Computed values

## Hf$_2$Ir$_2$Co$_2$InGa (P-4m2), biaxially strained by -1% in the (001) plane
PBEsol results
volume per atom: 15 Å³/atom

## ordered Ta$_{0.5}$Nb$_{0.5}$S$_2$ (P2/m)
rev-vdW-DF2 results
density of states within about 0.2 eV of the Fermi energy: 0.528 states/eV per atom

## Cs2TeO4 (I4/mmm)
r2SCAN results
K$_0$: 44 GPa

## MnFe$_3$In$_4$ (P4/mmm)
SOGGA11 results
density of states within about 0.2 eV of the Fermi energy: 1.092 states/eV per atom
spin polarization ratio near the Fermi energy: -62.90 %
maximum site-projected spin moment: 3.254 μ_B

## hcp Co, -2.4% strain along [1-100], no Poisson relaxation
PBEsol results
mean NN distance: 2.408 angstrom
minimum first-shell distance around Co: 2.408 angstrom
maximum first-shell Co–neighbour separation r$_{max}$: 2.452 angstrom

## Ba4NiAu (C2/m)
r2SCAN results
K$_0$: 13 GPa

## VFeCoGa (F-43m), +1.6% uniaxial strain along [001]
MS1 results
volume per atom: 12 Å³/atom

## C$_5$H$_8$F$_4$N$_2$O (C2/c)
PBEsol+D3 results
calculated lowest direct band-gap energy E$_{dir}$: 4.292 eV

## Rb$_2$O (I4$_1$/amd)
GAM results
enthalpy of formation: -0.6 eV atom⁻¹
measured: Rb2O (Fm-3m): formation enthalpy -330.1 kJ/mol (constant-enthalpy free-energy fit from 298 K)

## SrLa2Se2F4 (I4/mmm)
OFR2 results
volume per atom: 19 Å³/atom

## Y3GeC (Pm-3m)
PET-OMat-S (machine-learned potential) results
lowest zone-center optical phonon frequency (negative if imaginary): 88.02 1/cm

## ScGaO3 (R-3)
MACE-MPA-0 (machine-learned potential) results
remark: without LO-TO splitting
highest optical phonon frequency at Γ: 634 1/cm